Computed values

At the r²SCAN+rVV10 level, bulk polar orthorhombic (Pca21) ZrO2 (remark: not checked against measurements) shows a volume per cation of 33.93 Å³ and an E − E(bulk monoclinic P21/c) of 34.8 meV per cation.